{"formula": "orthorhombic Al2Ti", "sg": "Cmmm", "case": "N interstitial neighboring a Ti vacancy defect, a < b setting", "xc": "PBEsol", "remark": "not checked against measurements", "E_f − E_f,min for N sites, Al-rich limit bounded by zero native defect formation energy [eV]": 0.38, "E_f − E_f,min for N sites, Ti-rich limit bounded by zero native defect formation energy [eV]": 1.84, "ΔE_f relative to the most stable N site (midpoint chemical potentials) [eV]": 1.11}
{"formula": "tetragonal Al3Hf", "sg": "I4/mmm", "case": "N interstitial neighboring a Hf vacancy defect, Strukturbericht D0_22", "xc": "RPBE", "remark": "not checked against measurements", "E_f − E_f,min for N sites, Al-rich limit bounded by zero native defect formation energy [eV]": 0.10, "E_f − E_f,min for N sites, Hf-rich limit bounded by zero native defect formation energy [eV]": 2.26, "ΔE_f relative to the most stable N site (midpoint chemical potentials) [eV]": 1.18}
{"formula": "monoclinic AuAl", "sg": "P2_1/m", "case": "N interstitial neighboring an Al vacancy defect, vacancy on the 2e Al site whose nearest neighbor is Au at 2.59 Å, in a hole beside the vacant site, cell with β = 92°", "xc": "r2SCAN", "remark": "not checked against measurements; a lower pair with a displaced host atom isn't counted; only metastable, as the same atoms are lower as a pair", "E_f − E_f,min for N sites, Au-rich limit bounded by zero native defect formation energy [eV]": 1.13, "E_f − E_f,min for N sites, Al-rich limit bounded by zero native defect formation energy [eV]": 3.06, "ΔE_f relative to the most stable N site (midpoint chemical potentials) [eV]": 2.10}
{"formula": "tetragonal diplatinum silicide (Pt2Si)", "sg": "I4/mmm", "case": "rearranged defect originating from N_Pt", "xc": "r2SCAN", "remark": "not checked against measurements; a host atom left its site as it relaxed", "E_f − E_f,min for N sites, Pt-rich limit bounded by zero native defect formation energy [eV]": 0.12, "E_f − E_f,min for N sites, Si-rich limit bounded by zero native defect formation energy [eV]": 0.00, "ΔE_f relative to the most stable N site (midpoint chemical potentials) [eV]": 0.00}
{"formula": "hexagonal pentatitanium trisilicide (Ti5Si3)", "sg": "P6_3/mcm", "case": "N interstitial neighboring a Ti vacancy defect, vacancy on the 6g Ti site, in a hole beside the vacant site", "xc": "PBEsol", "remark": "not checked against measurements; a lower pair with a displaced host atom isn't counted; probably only metastable against splitting into two defects", "E_f − E_f,min for N sites, Ti-rich limit bounded by zero native defect formation energy [eV]": 4.55, "E_f − E_f,min for N sites, Si-rich limit bounded by zero native defect formation energy [eV]": 3.13, "ΔE_f relative to the most stable N site (midpoint chemical potentials) [eV]": 3.84}
{"formula": "cubic zirconium trialuminide (Al3Zr)", "sg": "Pm-3m", "case": "N interstitial neighboring an Al vacancy defect", "xc": "RPBE", "remark": "not checked against measurements", "E_f − E_f,min for N sites, Al-rich limit bounded by zero native defect formation energy [eV]": 0.52, "E_f − E_f,min for N sites, Zr-rich limit bounded by zero native defect formation energy [eV]": 0.00, "ΔE_f relative to the most stable N site (midpoint chemical potentials) [eV]": 0.01}
{"formula": "PtAl2", "sg": "Fm-3m", "case": "off-center N on Pt's site", "xc": "PBEsol", "remark": "not checked against measurements; a lower pair with a displaced host atom isn't counted", "E_f − E_f,min for N sites, Pt-rich limit bounded by zero native defect formation energy [eV]": 0.30}
{"formula": "cubic Al3Li", "sg": "Pm-3m", "case": "N interstitial neighboring a Li vacancy defect", "xc": "PBEsol", "remark": "not checked against measurements; may not be converged with the cell's size", "E_f − E_f,min for N sites, Al-rich limit bounded by zero native defect formation energy [eV]": 0.63, "E_f − E_f,min for N sites, Li-rich limit bounded by zero native defect formation energy [eV]": 0.97, "ΔE_f relative to the most stable N site (midpoint chemical potentials) [eV]": 0.80}